Calculations on the (100) surface of Ca7PbO8 [Fm-3m] with r²SCAN yield a surface formation energy of 0.63 J m-2.

With r²SCAN, we obtain for Ba$_3$Si$_4$Se [Pnma] a density ρ of 3.96 g/cm3, an energy relative to the most stable decomposition products of 31 meV atom⁻¹ and a cohesive energy of 4.33 eV atom⁻¹.